Within ωB97M-V/SMD//B3LYP-D4 with 12 explicit outer waters, the reaction [La(C2H3O2)(H2O)8]²⁺ + C2H3O2⁻ ⇌ [La(C2H3O2)2(H2O)5]⁺ + 3 H2O in aqueous solution (ligand, in any protonation state: acetate) (remark: this method missed its lab check; the method's mean absolute error on like measurements is 2.5 log units) is found to have a log10 of the binding constant at 25 °C of 3.3 and a standard Gibbs energy of reaction at 25 °C of -18.6 kJ/mol.
Within r2SCAN-D4/SMD//B3LYP-D4 with 12 explicit outer waters, [NiI(H2O)5]⁺ + I⁻ ⇌ [NiI2(H2O)4] + H2O in water (remark: the same calculation in ωB97M-V/SMD missed its lab check; the method's mean absolute error on like measurements is 2.9 log units) is found to have a log10 of the binding constant at 25 °C of -2.5.
ligand substitution in water (C3H2O4²⁻ + [V(H2O)6]³⁺ ⇌ [V(C3H2O4)(H2O)4]⁺ + 2 H2O) (ligand, in any protonation state: malonate) was studied in ωB97M-V/SMD//B3LYP-D4 with no outer waters (remark: this method missed its lab check; the method's mean absolute error on like measurements is 9.3 log units), where its log10 of the binding constant at 25 °C equals 26.1 and its standard Gibbs energy of reaction at 25 °C equals -148.7 kJ/mol.
Within ωB97M-V/C-PCM//B3LYP-D4 with no outer waters, the aqueous equilibrium [Ga(C2H3O2)2(H2O)4]⁺ + C2H3O2⁻ ⇌ [Ga(C2H3O2)3(H2O)3] + H2O (ligand, in any protonation state: acetate) (remark: the same calculation in ωB97M-V/SMD missed its lab check) is found to have a log10 of the binding constant at 25 °C of 14.5.
the aqueous complexation reaction [Ce(H2O)8]³⁺ + C9H6NO⁻ = [Ce(C9H6NO)(H2O)6]²⁺ + 2 H2O (ligand, in any protonation state: 8-hydroxyquinolinate) was studied in r2SCAN-D4/SMD//B3LYP-D4 with no outer waters (remark: the same calculation in ωB97M-V/SMD missed its lab check; the method's mean absolute error on like measurements is 10.1 log units; Ce's f orbital was held fixed, which can move it by several kJ/mol), where its log10 of the binding constant at 25 °C equals 13.6.
the aqueous equilibrium [Ce(H2O)9]⁴⁺ + C5H7O2⁻ ⇌ [Ce(C5H7O2)(H2O)6]³⁺ + 3 H2O (ligand, in any protonation state: acetylacetonate) was studied in ωB97M-V/SMD//B3LYP-D4 with no outer waters (remark: this method missed its lab check; the method's mean absolute error on like measurements is 9.3 log units), where its log10 of the binding constant at 25 °C equals 27.1 and its standard Gibbs energy of reaction at 25 °C equals -154.9 kJ/mol.
the aqueous equilibrium [Sn(H2PO4)(H2O)4]⁺ + H2PO4⁻ ⇌ [Sn(H2PO4)2(H2O)] + 3 H2O (ligand, in any protonation state: phosphate) was studied in PBE0-D3(BJ)/SMD//B3LYP-D4 with 12 explicit outer waters (remark: the same calculation in ωB97M-V/SMD missed its lab check; the method's mean absolute error on like measurements is 3.3 log units), where its log10 of the binding constant at 25 °C equals 1.9.
the reaction [Co(H2O)6]²⁺ + C6H6NO6³⁻ ⇌ [Co(C6H6NO6)(H2O)2]⁻ + 4 H2O in aqueous solution (ligand, in any protonation state: nitrilotriacetate) was studied in LC-ωPBE-D3(BJ)/SMD//B3LYP-D4 with no outer waters (remark: the same calculation in ωB97M-V/SMD missed its lab check; the method's mean absolute error on like measurements is 10.4 log units), where its log10 of the binding constant at 25 °C equals 33.6.
the aqueous equilibrium [Cr(H2O)6]³⁺ + I⁻ ⇌ [CrI(H2O)5]²⁺ + H2O was studied in PBE0-D3(BJ)/SMD//B3LYP-D4 with 12 explicit outer waters (remark: the same calculation in ωB97M-V/SMD missed its lab check; the method's mean absolute error on like measurements is 3.3 log units), where its log10 of the binding constant at 25 °C equals -4.2.
Within ωB97M-V/C-PCM//B3LYP-D4 with no outer waters, [Al(H2O)6]³⁺ + C6H15NO3 ⇌ [Al(C6H15NO3)(H2O)5]³⁺ + H2O in water (ligand, in any protonation state: triethanolamine) (remark: the same calculation in ωB97M-V/SMD missed its lab check) is found to have a log10 of the binding constant at 25 °C of 16.1.
Within LC-ωPBE-D3(BJ)/SMD//B3LYP-D4 with no outer waters, the equilibrium between [Mg(H2O)6]²⁺ + C10H12N2O8⁴⁻ and [Mg(C10H12N2O8)(H2O)]²⁻ + 5 H2O in water (ligand, in any protonation state: ethylenediaminetetraacetate) (remark: the same calculation in ωB97M-V/SMD missed its lab check; the method's mean absolute error on like measurements is 10.4 log units) is found to have a log10 of the binding constant at 25 °C of 37.7.
Within DLPNO-CCSD(T)/CBS//B3LYP-D4 plus ωB97M-V/SMD solvation with no outer waters, [Co(H2O)6]³⁺ + C3H4N2 ⇌ [Co(C3H4N2)(H2O)5]³⁺ + H2O in water (ligand, in any protonation state: imidazole) (remark: the same calculation in ωB97M-V/SMD missed its lab check; the method's mean absolute error on like measurements is 9.5 log units; a species may have a lower form) is found to have a log10 of the binding constant at 25 °C of 12.1.
the aqueous equilibrium [Bi(C2H8N2)(H2O)5]³⁺ + C2H8N2 ⇌ [Bi(C2H8N2)2(H2O)4]³⁺ + H2O (ligand, in any protonation state: ethylenediamine) was studied in r2SCAN-D4/SMD//B3LYP-D4 with no outer waters (remark: the same calculation in ωB97M-V/SMD missed its lab check; the method's mean absolute error on like measurements is 10.1 log units), where its log10 of the binding constant at 25 °C equals 10.1.
Within LC-ωPBE-D3(BJ)/SMD//B3LYP-D4 with no outer waters, the aqueous equilibrium [Mn(H2O)6]²⁺ + Br⁻ ⇌ [MnBr(H2O)5]⁺ + H2O (remark: the same calculation in ωB97M-V/SMD missed its lab check; the method's mean absolute error on like measurements is 10.4 log units) is found to have a log10 of the binding constant at 25 °C of 7.1.
Within r2SCAN-D4/SMD//B3LYP-D4 with 12 explicit outer waters, the aqueous complex-formation reaction In(C2H4NO2)2(H2O)2⁺ + C2H4NO2⁻ = In(C2H4NO2)3⁰ + 2 H2O (ligand, in any protonation state: glycinate) (remark: the same calculation in ωB97M-V/SMD missed its lab check; the method's mean absolute error on like measurements is 2.9 log units) is found to have a log10 of the binding constant at 25 °C of 5.2.
[Co(H2O)6]³⁺ + C3H3N2⁻ ⇌ [Co(C3H4N2)(OH)(H2O)4]²⁺ + H2O in water (ligand, in any protonation state: imidazole) was studied in DLPNO-CCSD(T)/CBS//B3LYP-D4 plus ωB97M-V/SMD solvation with no outer waters (remark: the same calculation in ωB97M-V/SMD missed its lab check; the method's mean absolute error on like measurements is 9.5 log units), where its log10 of the binding constant at 25 °C equals 35.6.
the aqueous equilibrium [Cu(H2O)4]⁺ + C9H6NO⁻ ⇌ [Cu(C9H6NO)(H2O)] + 3 H2O (ligand, in any protonation state: 8-hydroxyquinolinate) was studied in LC-ωPBE-D3(BJ)/SMD//B3LYP-D4 with no outer waters (remark: the same calculation in ωB97M-V/SMD missed its lab check; the method's mean absolute error on like measurements is 10.4 log units), where its log10 of the binding constant at 25 °C equals 16.7.
the aqueous-phase ligand exchange [Mn(C6H4O2)(H2O)4] + C6H4O2²⁻ → [Mn(C6H4O2)2(H2O)]²⁻ + 3 H2O (ligand, in any protonation state: catecholate) was studied in r2SCAN-D4/SMD//B3LYP-D4 with 12 explicit outer waters (remark: the same calculation in ωB97M-V/SMD missed its lab check; the method's mean absolute error on like measurements is 2.9 log units), where its log10 of the binding constant at 25 °C equals 7.3.
Within ωB97M-V/C-PCM//B3LYP-D4 with no outer waters, the aqueous equilibrium [Pb(CH2N5)(H2O)4]⁺ + CH2N5⁻ ⇌ [Pb(CH2N5)2(H2O)3] + H2O (ligand, in any protonation state: 5-aminotetrazolate) (remark: the same calculation in ωB97M-V/SMD missed its lab check) is found to have a log10 of the binding constant at 25 °C of 3.5.
Within DLPNO-CCSD(T)/CBS//B3LYP-D4 plus ωB97M-V/SMD solvation with no outer waters, the aqueous equilibrium [Ag(C2H3O2)(H2O)2] + C2H3O2⁻ ⇌ [Ag(C2H3O2)2]⁻ + 2 H2O (ligand, in any protonation state: acetate) (remark: the same calculation in ωB97M-V/SMD missed its lab check; the method's mean absolute error on like measurements is 9.5 log units) is found to have a log10 of the binding constant at 25 °C of 6.6.
the complexation reaction [Co(C2H8N2)(H2O)4]³⁺ + C2H8N2 = [Co(C2H8N2)2(H2O)2]³⁺ + 2 H2O in water (ligand, in any protonation state: ethylenediamine) was studied in ωB97M-V/SMD//B3LYP-D4 with no outer waters (remark: this method missed its lab check; the method's mean absolute error on like measurements is 9.3 log units), where its log10 of the binding constant at 25 °C equals 24.4 and its standard Gibbs energy of reaction at 25 °C equals -139.1 kJ/mol.
the ligand substitution [VO(H2O)5]²⁺ + SO4²⁻ ⇄ [VO(SO4)(H2O)4]⁰ + H2O in aqueous medium (ligand, in any protonation state: sulfate) was studied in ωB97M-V/SMD//B3LYP-D4 with no outer waters (remark: this method missed its lab check; the method's mean absolute error on like measurements is 9.3 log units), where its log10 of the binding constant at 25 °C equals 14.6 and its standard Gibbs energy of reaction at 25 °C equals -83.6 kJ/mol.
Within r2SCAN-D4/SMD//B3LYP-D4 with 12 explicit outer waters, the aqueous equilibrium [Au(C2H3N3)(H2O)3]³⁺ + C2H3N3 ⇌ [Au(C2H3N3)2(H2O)2]³⁺ + H2O (ligand, in any protonation state: 1,2,4-triazole) (remark: the same calculation in ωB97M-V/SMD missed its lab check; the method's mean absolute error on like measurements is 2.9 log units) is found to have a log10 of the binding constant at 25 °C of 7.9.
Within PBE0-D3(BJ)/SMD//B3LYP-D4 with 12 explicit outer waters, ligand substitution in water (C3H2O4²⁻ + [Rh(H2O)6]³⁺ ⇌ [Rh(C3H2O4)(H2O)4]⁺ + 2 H2O) (ligand, in any protonation state: malonate) (remark: the same calculation in ωB97M-V/SMD missed its lab check; the method's mean absolute error on like measurements is 3.3 log units) is found to have a log10 of the binding constant at 25 °C of 16.1.
Within LC-ωPBE-D3(BJ)/SMD//B3LYP-D4 with no outer waters, the aqueous complexation of [Pd(C2H8N2)(H2O)2]²⁺ by C2H8N2 yielding [Pd(C2H8N2)2]²⁺ + 2 H2O (ligand, in any protonation state: ethylenediamine) (remark: the same calculation in ωB97M-V/SMD missed its lab check; the method's mean absolute error on like measurements is 10.4 log units) is found to have a log10 of the binding constant at 25 °C of 27.1.
the aqueous equilibrium [Ba(H2O)9]²⁺ + C5H7O2⁻ ⇌ [Ba(C5H7O2)(H2O)7]⁺ + 2 H2O (ligand, in any protonation state: acetylacetonate) was studied in ωB97M-V/SMD//B3LYP-D4 with no outer waters (remark: this method missed its lab check; the method's mean absolute error on like measurements is 9.3 log units), where its log10 of the binding constant at 25 °C equals 5.1 and its standard Gibbs energy of reaction at 25 °C equals -28.9 kJ/mol.
the aqueous complex-formation reaction Cd(C2H4NO2)(H2O)4⁺ + C2H4NO2⁻ = Cd(C2H4NO2)2(H2O)2⁰ + 2 H2O (ligand, in any protonation state: glycinate) was studied in ωB97M-V/SMD//B3LYP-D4 with no outer waters (remark: this method missed its lab check; the method's mean absolute error on like measurements is 9.3 log units), where its log10 of the binding constant at 25 °C equals 10.0 and its standard Gibbs energy of reaction at 25 °C equals -57.3 kJ/mol.
Within ωB97M-V/SMD//B3LYP-D4 with 12 explicit outer waters, the aqueous-phase ligand exchange [Sn(C2O4)(H2O)2] + C2O4²⁻ → [Sn(C2O4)2]²⁻ + 2 H2O (ligand, in any protonation state: oxalate) (remark: this method missed its lab check; the method's mean absolute error on like measurements is 2.5 log units) is found to have a log10 of the binding constant at 25 °C of 8.4 and a standard Gibbs energy of reaction at 25 °C of -48.2 kJ/mol.
the aqueous equilibrium [GeF2(H2O)] + F⁻ ⇌ [GeF3]⁻ + H2O was studied in r2SCAN-D4/SMD//B3LYP-D4 with 12 explicit outer waters (remark: the same calculation in ωB97M-V/SMD missed its lab check; the method's mean absolute error on like measurements is 2.9 log units), where its log10 of the binding constant at 25 °C equals 2.0.
Within PBE0-D3(BJ)/SMD//B3LYP-D4 with no outer waters, the reaction [Ce(SO4)(H2O)7]²⁺ + SO4²⁻ ⇌ [Ce(SO4)2(H2O)5] + 2 H2O in aqueous solution (ligand, in any protonation state: sulfate) (remark: the same calculation in ωB97M-V/SMD missed its lab check; the method's mean absolute error on like measurements is 10.0 log units) is found to have a log10 of the binding constant at 25 °C of 18.0.
Within r2SCAN-D4/SMD//B3LYP-D4 with no outer waters, [Zn(NH2OH)2(H2O)4]²⁺ + NH2OH ⇌ [Zn(NH2OH)3(H2O)3]²⁺ + H2O in water (ligand, in any protonation state: hydroxylamine) (remark: the same calculation in ωB97M-V/SMD missed its lab check; the method's mean absolute error on like measurements is 10.1 log units; a structure keeps a stray imaginary mode) is found to have a log10 of the binding constant at 25 °C of 1.7.
Within r2SCAN-D4/SMD//B3LYP-D4 with 12 explicit outer waters, the aqueous equilibrium [Au(C2H8N2)(H2O)2]³⁺ + C2H8N2 ⇌ [Au(C2H8N2)2]³⁺ + 2 H2O (ligand, in any protonation state: ethylenediamine) (remark: the same calculation in ωB97M-V/SMD missed its lab check; the method's mean absolute error on like measurements is 2.9 log units; a structure keeps a stray imaginary mode) is found to have a log10 of the binding constant at 25 °C of 24.3.